Simulation summary

## Hf2AuN [P63/mmc], S in an interstitial position (S_i)
DFT-r2SCAN results
remark: with the framework broken
E$_b$ of one added S atom: -0.41 eV

## La$_{12}$Ni$_6$Au [Im$\bar{3}$, cubic]
DFT-r2SCAN results
average volume per atom: 27.1 Å³/atom

## CdZn$_4$Te$_4$S [Imm2, orthorhombic]
DFT-r2SCAN results
magnetic moment per atom: 0.00 μB per atom

## Ta$_4$CoC$_2$ [P$\bar{3}$m1, trigonal]
DFT-r2SCAN results
average volume per atom: 13.6 Å³/atom

## rock-salt RbI, (210) facet
DFT-r2SCAN results
surface energy per unit area: 0.15 J/m^2

## Ag$_2$GaBS$_4$ [I$\bar{4}$, tetragonal]
r2SCANh results
magnetic moment per atom: 0.00 μB per atom

## NbGe [Immm, orthorhombic]
DFT-r2SCAN results
ΔE$_f$: -0.35 eV per atom

## Zr$_2$GeN [P6$_3$/mmc, hexagonal], Fe interstitial
DFT-r2SCAN results
remark: with the framework broken
E$_b$ of one added Fe atom: -0.74 eV

## NbNiB$_3$ [Cmcm, orthorhombic]
DFT-PBEsol results
average volume per atom: 8.7 Å³/atom

## Ti$_6$PtSb [Pm$\bar{3}$, cubic], (211) facet
DFT-r2SCAN results
E$_{vac}$ − E$_F$: 3.74 eV

## Gd$_3$Sb$_5$O$_{12}$ [I$\bar{4}$3m, cubic]
DFT-HSE06 results
calculated electronic band gap: 4.24 eV

## In2Ga4O9 [C2/m]
DFT-r2SCAN results
Wulff-averaged surface energy: 0.91 J/m^2
dominant facet family's share of the equilibrium crystal shape (ECS) area: 48 %
equilibrium morphology flatness: 2.01
degree of elongation of the equilibrium particle shape: 1.127
sphericity (Wulff construction): 0.80
nanoparticle formation energy (size 5 nm): -1.901 eV per atom

## ScSbTe$_3$ [Pnma, orthorhombic]
the study of doping limits (r2SCAN+rVV10, against HSE06's band edges) results
E$_C$ − E$_F$ at the n-type doping limit: 0.24 eV
p-type Fermi-level pinning energy above the valence-band maximum: -0.21 eV

## IrSi$_{64}$ [R$\bar{3}$m, rhombohedral], Br interstitial
DFT-r2SCAN results
remark: with the framework broken
E$_b$ of one added Br atom: -1.77 eV

## wolframite InNbO$_4$
r2SCAN+rVV10 results
rigidity modulus: 69 GPa
tensile modulus: 184 GPa

## TaCd8Zn7Si16P32 [I-4]
DFT-r2SCAN results
density: 3.83 g/cm^3
ΔE vs. competing phases: 62 meV/atom
cohesive energy E$_c$: 3.58 eV per atom